Ga4AlInN4SbP (space group Cm) | optB86b-vdW | calculated electronic band gap: 0.00 eV
Au2SnBi2 (space group P21/m) | HSE06 hybrid DFT | calculated electronic band gap: 0.00 eV